Relaxed structures from a DFT study of the gas-phase addition MoOCl4 + HCOOH → Mo(HCOO)(OH)Cl4

They can include metastable forms and fragments. Learned potentials proposed many of the starting structures.

A free molecule (1 C, 4 Cl, 2 H, 1 Mo and 3 O atoms, singlet), relaxed in ωB97X-D3(BJ):
11
pbc="F F F"
Mo -0.739 -0.272 0.281
Cl -0.892 -2.514 0.03
Cl -0.399 1.988 0.654
Cl -1.356 -0.497 2.434
Cl -0.241 -0.009 -2.016
O -2.41 0.112 -0.326
H -2.643 0.516 -1.175
O 1.093 -0.404 0.439
C 2.247 0.207 0.005
H 2.053 0.858 -0.868
O 3.287 0.015 0.541
